First-principles data

| formula | symmetry | system | functional | remark | result |
|---|---|---|---|---|---|
| Nb2TaSi2(100) slab | P4/mbm | film 10.0 angstroms in thickness | MS-B86bl | - | DOS within ~0.2 eV of EF 0.554 states/eV per atom |
| CuAg | Cmmm | - | HSE06 | - | calculated Eg 0.00 eV |
| Co | P6/mmm | (0001) surface, 4.0 Å film | HSE06 | doubtful: the run may have ended in a false, metastable or unconverged electronic or spin state | net magnetic moment μ 1.90 μB per atom |
| orthorhombic perovskite zinc metagermanate | - | Si_Zn, 1/8 substitution | r2SCAN+D3(BJ) | - | substitution energy E_sub 2.55 eV |